Computed values

Q: What does HSE06 give for rhombohedral Ac3 La1 O9 (R3c, no. 161)?
A: The formation energy is -2.42 eV/atom.